Calculated properties

scalar-relativistic LDA run on an isolated pair of neutral Cl and Cs atoms, lowest electronic state found, relative to the separate atoms (remark: not checked against measurements) finished: interaction energy ΔE_int at 2 Å = 0.577 eV, interaction energy ΔE_int at 2.2 Å = -2.493 eV, interaction energy ΔE_int at 2.4 Å = -4.029 eV
scalar-relativistic ωB97M-V run on neutral He atom interacting with a neutral Nb atom in vacuum, lowest state found, E(AB) − E(A) − E(B) (remark: not checked against measurements) finished: interaction energy ΔE_int at 0.3 Å = 744.9 eV, interaction energy ΔE_int at 0.35 Å = 534.8 eV, interaction energy ΔE_int at 0.4 Å = 389.4 eV, interaction energy ΔE_int at 0.45 Å = 286.2 eV, interaction energy ΔE_int at 0.5 Å = 212.6 eV, interaction energy ΔE_int at 0.6 Å = 122.1 eV
scalar-relativistic PBE0 run on an isolated pair of neutral Rh and Sb atoms, lowest electronic state found, relative to the separate atoms (remark: not checked against measurements) finished: interaction energy ΔE_int at 1.4 Å = 43.79 eV, interaction energy ΔE_int at 1.5 Å = 27.00 eV, interaction energy ΔE_int at 1.6 Å = 15.89 eV, interaction energy ΔE_int at 1.8 Å = 4.224 eV, interaction energy ΔE_int at 2 Å = -0.241 eV, interaction energy ΔE_int at 2.2 Å = -1.561 eV
scalar-relativistic r2SCAN run on neutral Sn atom interacting with a neutral W atom in vacuum, lowest state found, E(AB) − E(A) − E(B) (remark: not checked against measurements) finished: interaction energy ΔE_int at 0.4 Å = 8157.7 eV, interaction energy ΔE_int at 0.45 Å = 5627.9 eV, interaction energy ΔE_int at 0.5 Å = 4002.4 eV, interaction energy ΔE_int at 0.6 Å = 2178.9 eV, interaction energy ΔE_int at 0.7 Å = 1247.1 eV, interaction energy ΔE_int at 0.8 Å = 732.3 eV
scalar-relativistic LDA run on neutral H atom interacting with a neutral Y atom in vacuum, lowest state found, E(AB) − E(A) − E(B) (remark: not checked against measurements) finished: interaction energy ΔE_int at 0.05 Å = 7492.9 eV, interaction energy ΔE_int at 0.07 Å = 4695.0 eV, interaction energy ΔE_int at 0.1 Å = 2756.1 eV, interaction energy ΔE_int at 0.125 Å = 1919.2 eV, interaction energy ΔE_int at 0.15 Å = 1395.4 eV, interaction energy ΔE_int at 0.2 Å = 807.8 eV
scalar-relativistic MP2 run on neutral B atom interacting with a neutral Pt atom in vacuum, lowest state found, E(AB) − E(A) − E(B) (remark: not checked against measurements; lacks spin-orbit coupling, which matters here) finished: interaction energy ΔE_int at 1.4 Å = -2.738 eV, interaction energy ΔE_int at 1.5 Å = -5.054 eV
scalar-relativistic LDA run on neutral Cd atom interacting with a neutral Au atom in vacuum, lowest state found, E(AB) − E(A) − E(B) (remark: not checked against measurements) finished: interaction energy ΔE_int at 0.4 Å = 8332.4 eV, interaction energy ΔE_int at 0.45 Å = 5798.8 eV, interaction energy ΔE_int at 0.5 Å = 4166.1 eV, interaction energy ΔE_int at 0.6 Å = 2306.2 eV, interaction energy ΔE_int at 0.7 Å = 1326.1 eV, interaction energy ΔE_int at 0.8 Å = 781.7 eV
scalar-relativistic CCSD(T) run on neutral Cl atom interacting with a neutral Br atom in vacuum, lowest state found, E(AB) − E(A) − E(B) (remark: not checked against measurements) finished: interaction energy ΔE_int at 1.5 Å = 9.271 eV, interaction energy ΔE_int at 1.6 Å = 4.468 eV, interaction energy ΔE_int at 1.8 Å = -0.394 eV, interaction energy ΔE_int at 2 Å = -2.011 eV